DFT results

At the DFT (LDA) level, the (110) surface of Mg2TaPt3 in P4/mmm (8.1 Å film) (remark: doubtful: it includes the strain energy of another functional's geometry) shows a surface energy of 2.12 J/m2.

At the DFT-PBEsol level, TiMn2Sb(110) in #225 (d_slab = 8.5 Å) (remark: doubtful) shows a surface energy of 1.92 J/m2.

At the SOGGA level, ScHf2NiCu2Al3(010) in #38 (d_slab = 22.3 Å) (remark: doubtful: it includes the strain energy of another functional's geometry) shows a surface energy of 2.40 J/m2.

At the DFT-PBEsol level, VMn2Zn(110) in #123 (d_slab = 6.2 Å) (remark: doubtful) shows a surface energy of 2.47 J/m2.

At the PET-OMAD-S (machine-learned potential) level, Ta3Mo(010) in #11 (d_slab = 4.6 Å) shows a surface energy of 2.68 J/m2.

At the PET-OMAD-S (machine-learned potential) level, Ti4AuZnC2(11-20) in #187 (d_slab = 7.6 Å) shows a surface energy of 2.25 J/m2.

According to DFT-r2SCAN, ReCr2O6(001) in #136 (d_slab = 9.0 Å) has a surface energy of 1.83 J/m2.

According to DFT-HSE06, Pt2Pd7(10-10) in #189 (d_slab = 6.6 Å) (remark: doubtful: it includes the strain energy of another functional's geometry) has a surface energy of 1.48 J/m2.

According to DFT-HSE06, HgGa4P4Se(11-20) in #160 (d_slab = 7.8 Å) has a surface energy of 0.61 J/m2.

According to DFT-r2SCAN, V4NiGa(100) in #65 (d_slab = 3.9 Å) has a surface energy of 2.41 J/m2.

According to DFT-PBEsol, the (010) surface of Mo2AsS2 in P21/m (6.3 Å film) has a surface energy of 1.43 J/m2.

At the DFT-PBEsol level, BeAg2I4(101) in #121 (d_slab = 11.2 Å) shows a surface energy of 0.11 J/m2.

At the PET-OMAD-S (machine-learned potential) level, mercury sulfide(101) in #136 (d_slab = 14.4 Å) shows a surface energy of 0.16 J/m2.

At the TM level, TiPt2Cu(110) in #123 (d_slab = 9.1 Å) (remark: doubtful: it includes the strain energy of another functional's geometry) shows a surface energy of 1.84 J/m2.

According to DFT-r2SCAN, the (001) surface of bct Sn in I4/mmm (6.7 Å film) has a surface energy of 0.15 J/m2. In the lab, Sn (I41/amd) shows a mean surface energy of 0.685 J/m² (solid-vapour, at the melting point).

At the LAK level, Rb2AgAuH6(100) in #139 (d_slab = 11.7 Å) (remark: doubtful: it includes the strain energy of another functional's geometry) shows a surface energy of 0.21 J/m2.

According to DFT-HSE06, Fr2RbSb(0001) in #194 (d_slab = 6.0 Å) has a surface energy of 0.10 J/m2.

According to optB88-vdW, the (010) surface of Hf5C4N in Immm (6.9 Å film) (remark: doubtful: it includes the strain energy of another functional's geometry) has a surface energy of 2.04 J/m2.

According to DFT-r2SCAN, the (0001) surface of hexagonal LaH3O3 in P63/m (7.6 Å film) has a surface energy of 0.66 J/m2.

At the SevenNet-0 (machine-learned potential) level, Cs4IrO4(010) in #12 (d_slab = 10.0 Å) shows a surface energy of 0.39 J/m2.

At the r2SCAN-L level, the (001) surface of rock-salt GaTe in Fm-3m (17.4 Å film) shows a surface energy of 0.14 J/m2.

According to vdW-DF2, rutile vanadium dioxide(110) (d_slab = 9.6 Å) (remark: doubtful: it includes the strain energy of another functional's geometry) has a surface energy of 0.61 J/m2.

According to SOGGA, ThPt2B2C(100) in #139 (d_slab = 3.8 Å) (remark: doubtful: it includes the strain energy of another functional's geometry) has a surface energy of 2.19 J/m2.

At the HSE12 level, the (001) surface of Ni6AuZn5 in P2/m (18.7 Å film) (remark: doubtful: it includes the strain energy of another functional's geometry) shows a surface energy of 1.67 J/m2.

According to PET-OMat-S (machine-learned potential), K2MnCl4Br2(101) in #139 (d_slab = 11.3 Å) has a surface energy of 0.04 J/m2.

According to HSE03, NbRh(010) in #11 (d_slab = 6.8 Å) (remark: doubtful: it includes the strain energy of another functional's geometry) has a surface energy of 2.57 J/m2.

According to DFT-HSE06, HfPt3Pd4(100) in #71 (d_slab = 9.8 Å) (remark: doubtful: it includes the strain energy of another functional's geometry) has a surface energy of 1.91 J/m2.

According to r2SCAN+SOC, Pd8AuIn2(001) in #71 (d_slab = 6.0 Å) (remark: doubtful: it includes the strain energy of another functional's geometry) has a surface energy of 1.53 J/m2.

At the PET-OMAD-S (machine-learned potential) level, Ti4CuGa5(110) in #83 (d_slab = 13.1 Å) shows a surface energy of 2.07 J/m2.

At the DFT-r2SCAN level, the (11-20) surface of Sc4PtNi2Au in R-3m (9.1 Å film) shows a surface energy of 1.31 J/m2.

According to DFT-r2SCAN, ordered GeS0.4Se0.4Te0.2(11-20) in #160 (d_slab = 7.8 Å) has a surface energy of 0.21 J/m2.

According to BLYP, PdHg(001) in #198 (d_slab = 13.0 Å) (remark: doubtful: it includes the strain energy of another functional's geometry) has a surface energy of 0.52 J/m2.